MACE-MPA-0 (machine-learned potential) run on Y2PtN2 (#139) (remark: without LO-TO splitting) finished: highest phonon wavenumber at q = 0 (without LO–TO splitting) = 422 1/cm
PET-MAD-S 1.6 (machine-learned potential) run on beta-HfMo2O8 (#15), (001) plane strained biaxially by +2% (remark: without LO-TO splitting) finished: highest phonon wavenumber at q = 0 (without LO–TO splitting) = 976 1/cm
MACE-MPA-0 (machine-learned potential) run on CsAgCdO2 (#12), fixed CsNaCdO2 cell (remark: without LO-TO splitting) finished: highest phonon wavenumber at q = 0 (without LO–TO splitting) = 393 1/cm
r2SCAN run on Hf3Se (#63), fixed Ti3Se cell (remark: without LO-TO splitting) finished: highest phonon wavenumber at q = 0 (without LO–TO splitting) = 306 1/cm
PBEsol run on ordered Sn0.375Si0.625 (#160) (remark: without LO-TO splitting) finished: highest phonon wavenumber at q = 0 (without LO–TO splitting) = 447 1/cm
HSE06 run on MgB2SeS3 (#8), (100) in-plane biaxial strain of +2.25%, no out-of-plane cell relaxation (remark: without LO-TO splitting) finished: highest phonon wavenumber at q = 0 (without LO–TO splitting) = 783 1/cm
PBEsol run on ZnSc2HfO6 (#148) (remark: without LO-TO splitting) finished: highest phonon wavenumber at q = 0 (without LO–TO splitting) = 649 1/cm
MEAM (force field) run on Cr3Si-type Ti3Pt, (111) plane strained biaxially by +2% (remark: without LO-TO splitting) finished: highest phonon wavenumber at q = 0 (without LO–TO splitting) = 364 1/cm